DFT results

| compound | symmetry | theory | (ρλ)_max (worst transport axis) [×10⁻¹⁶ Ω m²] |
|---|---|---|---|
| BaGePt3Si | Cmcm, orthorhombic | r2SCAN | 31.2 |